Computed values

thermal ALD of Cu on Cu(111) from [CuI]3, then Zn(C2H5)2, doses: 10 Pa for 2 s then 100 Pa for 10 s, with 5 s purges; a mean-field microkinetic model on rev-vdW-DF2 (worse than guessing on published processes) (remark: this model missed its lab check; growth may be false or begin too cold, as the functionals may put it too far downhill; self-limited growth; growth that counts as self-limited may still rise with the dose); net Cu growth per cycle (200 °C): 24 atoms/nm²; net Cu growth per cycle (300 °C): 5.3 atoms/nm²